## La2Ru3Ge5 [Ibam], neutral Ru vacancy defect, 8j, frac. coords. 0.09 0.65 0, μ_Ru at the Ru-rich limit
r²SCAN results
unrelaxed formation energy: 1.72 eV
change of net moment: 0.0 μB

## WO(P2O7) [C2/m], Sb replacing W
r²SCAN+rVV10 with HSE06 band edges results
emission width at 300 K (hole capture at charge -1): 0.72 eV